{"compound": "Si: the Si(001) surface with 2 B, 1 Si and 3 H added, structure d45624", "method": "PBEsol", "net change in energy since the start [eV]": -0.84}
{"compound": "HfO2: monoclinic HfO2 with 2 O added, in charge state −2, structure 6408fd", "method": "r2SCAN", "net change in energy since the start [eV]": -0.36}